{"formula": "Na₂SiAs₂", "sg": "Ibam", "xc": "DFT (r2SCAN)", "elastic modulus c44 [GPa]": 6.8, "elastic modulus c55 [GPa]": 12.5, "elastic modulus c66 [GPa]": 16.3}
{"formula": "Mn2RhI6", "sg": "C2/m", "xc": "r2SCAN+U+rVV10", "magnetic moment per atom [μ_B/atom]": 0.00}
{"formula": "Nb₃WMn₄", "sg": "Pmmm", "xc": "DFT (r2SCAN)", "optical reflectivity R at 450 nm [%]": 60, "optical reflectivity R at 550 nm [%]": 64, "optical reflectivity R at 633 nm [%]": 64, "optical reflectivity R at 650 nm [%]": 63}
{"formula": "SrScGe", "sg": "P4/nmm", "xc": "DFT (r2SCAN)", "B_0 [GPa]": 45}